1. C3H3N7O3 (space group P-1), +1.6% (100) biaxial strain, out-of-plane dimension fixed: HSE06+D3 electron effective mass m* 8.41 m₀
2. BaSrScFeO6 (space group F-43m), on the lattice of BaSrScTiO6: r2SCAN meta-GGA Poisson's ratio from the Hill-averaged bulk and shear moduli 0.239, polycrystalline longitudinal sound velocity 6.364 km/s, vt (polycrystal) 3.725 km/s, Debye temperature derived from elastic moduli 519.8 K
3. ZnInGaSe2Te2 (space group C2): DFT-LDA calculated minimum direct energy gap 0.751 eV
4. Cs3KRb2O6 (space group Imm2), +2.4% equibiaxial strain in (001): SevenNet-l3i5 (machine-learned potential) volume 26.3 Å3/atom